MgCd4Se5 (I-4, No. 82) by DFT (PBEsol) -> cell volume per atom 27.8 A^3/atom